Calculated properties

compound  space group  system  theory  remark  specific surface energy [J/m2]
RuSeTe  Pmn21  (100) surface, 5.9 Å film  RPBE  doubtful: it includes the strain energy of another functional's geometry  1.0
rhombohedral molybdenum diboride (11-20)  -  6.0 Å thick film  PET-OMat-S (machine-learned potential)  -  3.0
PbSnTe2 (11-20)  R-3m  4.5 Å thick film  SevenNet-0 (machine-learned potential)  -  0.1
GeSi2N4  P21/m  (010) surface, 4.4 Å film  CHGNet 0.3.0 (machine-learned potential)  -  1.9
CdCoF4 (010)  Cmmm  3.5 Å thick film  DFT (PBEsol)  -  0.6
silver aluminate (010)  Pna21  10.3 Å thick film  LAK  doubtful: it includes the strain energy of another functional's geometry  1.6
CoAl2 (10-10)  P-3m1  9.5 Å thick film  EAM (force field)  -  1.7
MnP-type NiSi  Pnma  (001) surface, 11.0 Å film  DFT (r2SCAN)  -  2.1